Simulation summary

WC+SOC gives spinel Al₂CdO₄ (at 4 GPa) (remark: doubtful) a harmonic mean of the directional hole effective masses of 0.726 m_0.